First-principles data

- Mo-Ag compound Mo₃Ag₂ in C2/m, No. 12, (100) surface, 13.6 Å slab: LDA (remark: doubtful: it includes the strain energy of another functional's geometry) γ_surf 2.7 J m⁻²
- WC-type NbN in P-6m2, (11-20) surface, 8.8 Å film: PW91 (remark: doubtful: it includes the strain energy of another functional's geometry) γ_surf 2.9 J m⁻²
- Ni2TlS2 in I4/mmm, (101) surface, 3.6 Å film: PET-MAD-S 1.6 (machine-learned potential) γ_surf 0.4 J m⁻²
- WC-type ZrS in P-6m2, (11-20) surface, 5.2 Å film: PET-OMat-S (machine-learned potential) γ_surf 1.3 J m⁻²